First-principles data

| compound | space group | method | 450 nm reflectance [%] | 550 nm reflectance [%] | 633 nm reflectance [%] | 650 nm reflectance [%] |
|---|---|---|---|---|---|---|
| Cr3Rh2Ir3 | Immm, #71 | DFT (r2SCAN) | 65 | 62 | 64 | 64 |
| Co2NiInC | P4/mmm, #123 | DFT (r2SCAN) | 35 | 45 | 48 | 48 |
| Sr2NiO3Cl | P4/nmm, #129 | r2SCAN+U | 11 | 14 | 10 | 9 |
| RhPt2Ge3 | R-3c, #167 | DFT (r2SCAN) | 55 | 54 | 58 | 57 |